Calculated properties

rutile SnO2 (P4_2/mnm, tetragonal), Zn_Sn–Zn_Sn pair, charge -3, spin 1/2, about Cs symmetry, nucleus: Sn with 6 O at 2.00 to 2.10 Å, 2.1 Å from the atom with the most spin by PBEsol on HSE06 geometries (remark: a mean over unlike nuclei or directions; another electronic state than HSE06's; the isotropic part lacks core polarization) -> ¹¹⁹Sn isotropic hyperfine parameter 256 MHz, anisotropic ¹¹⁹Sn hyperfine coupling constant b (A∥ = a + 2b) 6.45 MHz